{"formula": "low-density a-InGaZnO4 (ρ = 4.75 g/cm³)", "case": "O atom (bonded to 1 In, 1 Ga and 1 Zn at 1.82 to 2.13 Å) (the higher in coupling of 2 such), undefected host, quenched structure no. 2", "xc": "r2SCAN", "remark": "such values missed their lab check; a learned potential made the glass", "quadrupole coupling C_Q of ¹⁷O [MHz]": 5.40, "field-gradient asymmetry η": 0.47}
{"formula": "single gas-phase pair of neutral Mg and I atoms", "case": "classical trajectories on the repulsive branch of the lowest potential curve found, at the stated c.m. energy", "xc": "scalar-relativistic MP2", "remark": "not checked against measurements", "momentum-transfer cross section (at 100 eV) [Å²]": 3.98, "momentum-transfer cross section (at 300 eV) [Å²]": 2.33, "momentum-transfer cross section (at 1000 eV) [Å²]": 1.18, "momentum-transfer cross section (at 3000 eV) [Å²]": 0.551}
{"formula": "an extra Ga atom in fluorosilicate glass (SiOF) with 7% F", "case": "charge +1, mean over cells", "xc": "r2SCAN", "remark": "the glass is a bond-switching model", "Bader charge of Ga (at the transition state of migration) [e]": 0.89, "net spin moment (at the transition state of migration) [μB]": 0, "distance from Ga to its nearest atom (at the transition state of migration) [Å]": 2.38, "strain energy of the glass (at the transition state of migration) [eV]": 0.68}
{"formula": "Mo(CO)6/amorphous SiO2 adsorption system, dried surface with strained, exposed silicon and 1.4 free OH per nm²", "case": "adsorbed without dissociation, 0.69/nm²", "xc": "r2SCAN+rVV10", "remark": "one small patch, and a learned potential made the glass; the surface is metastable, as it has a lower form", "shortest nonbonded distance from adsorbate O to surface Si [Å]": 3.14}
{"formula": "amorphous HfO2 surface with an OH density of 6.7 nm⁻²", "case": "isopropoxodimethylaluminium adsorbed, cell footprint 1.19 nm²", "xc": "r2SCAN+rVV10", "remark": "includes a rearrangement of the surface; one patch of a glass that a learned potential made", "shortest distance from the molecule's Al to the surface's O [Å]": 1.85, "shortest distance from the molecule's O to the surface's Hf [Å]": 2.20, "elongation of the molecule's most stretched Al-O bond on adsorption [%]": 7, "net Bader charge of the adsorbed molecule [e]": 0.08}
{"formula": "ZrO2 (tetragonal, P42/nmc) with [Y] = 12.5% of cation sites, compensating [V_O] = 3.12% of O sites and the dopants filling consecutive cation planes normal to the FE-phase b axis one by one", "case": "unstrained Zr28Y4O62 supercell", "xc": "r2SCAN+rVV10", "shortest edge of the pseudocubic cell [Å]": 5.130, "middle edge of the pseudocubic cell [Å]": 5.133, "longest edge of the pseudocubic cell [Å]": 5.161}
{"formula": "bare Ru(0001) surface", "case": "reaction Ru(EtCp)2 → C14H17Ru* + H* (by C-H scission; Ru(EtCp)2 = bis(ethylcyclopentadienyl)ruthenium) at a full inhibitor layer of hexafluoroacetylacetone (enol) (bound by Hhfac → C5HO2F6* + ½ H2; 2.5 per nm²), cell footprint 1.57 nm²", "xc": "r2SCAN+rVV10", "remark": "the inhibitors move aside, over an unknown barrier", "reacting C-H distance at the transition state [Å]": 1.58, "reacting H-Ru distance at the transition state [Å]": 3.27, "reacting C-Ru distance at the transition state [Å]": 2.25}
{"formula": "tetragonal (P4mm) PbTiO3(001) sandwiched between short-circuited Pd(001) electrodes", "case": "16 cation planes thick, ending in TiO2 below and PbO above, fcc Pd strained to fit the film, abrupt single-domain model, polarized away from the top interface", "xc": "LDA on r2SCAN+rVV10 geometries", "remark": "not checked against measurements; carriers spilled into the film in r2SCAN+rVV10, so barriers and fields reflect a pinned band edge, not the interface", "out-of-plane electric field in the film (negative if it opposes the polarization) [MV/cm]": -4.4}
{"formula": "amorphous In-Ga-Zn-O (In:Ga:Zn = 1:4:1)", "case": "O atom (of a hydroxyl; neighbours Ga at 1.92 Å (which has 5 O), Ga at 2.02 Å (4 O); H at 0.969 Å; 0.97 Å from the defect) at interstitial H (charge -1; as a hydroxyl; nearest metals Ga at 2.4 Å, Ga at 2.5 Å, Ga at 2.9 Å, In at 3.1 Å and Ga at 3.3 Å)", "xc": "LAK ΔSCF on r2SCAN geometries", "remark": "a learned potential made the glass; metals trap two of the electrons, and in HSE06 such forms are almost never as stable as charge +1; without the cell's charged background, about 0.2 eV higher per unit of positive charge", "core-level O 1s binding-energy shift (relative to its element's mean in the defect-free film) [eV]": 0.61}
{"formula": "Al2O3 film on the In-terminated InP(001) substrate", "case": "O atom (bonded to 4 Al at 1.77 to 2.28 Å; 4.8 Å into the amorphous Al2O3 from the interface) in a stack", "xc": "r2SCAN ΔSCF on HSE06 geometries", "remark": "atoms' shifts narrowly missed their lab check; one small model of the interface", "core-level O 1s binding-energy shift (relative to the mean line inside the amorphous Al2O3) [eV]": -0.37}
{"formula": "the gas-phase reaction Rh(acac)3 + HF → RhF(acac)2 + Hacac", "case": "acac: acetylacetonato", "xc": "transition-state theory on PBE0-D3(BJ)", "remark": "not checked against measurements; the saddle lies below the separated products; the barrier from the reactants' complex may be much higher", "log10 of the rate per molecule in s⁻¹ under 100 Pa of the co-reactant (200 °C)": -7.4, "log10 of the rate per molecule in s⁻¹ under 100 Pa of the co-reactant (300 °C)": -5.5, "log10 of the rate per molecule in s⁻¹ under 100 Pa of the co-reactant (400 °C)": -4.2}
{"formula": "indium zinc oxide (amorphous, 1 In per 1 Zn)", "case": "O vacancy (charge +1; the missing O was bonded to 2 In and 2 Zn; nearest metals Zn at 1.9 Å, In at 2.0 Å, In at 2.1 Å, Zn at 2.3 Å and Zn at 3.1 Å)", "xc": "HSE06", "remark": "not checked against measurements; a learned potential made the glass; it may ionize in a larger cell", "energy relative to the mean of the two neighbouring charge states (positive if this form is never stable) [eV]": 0.30}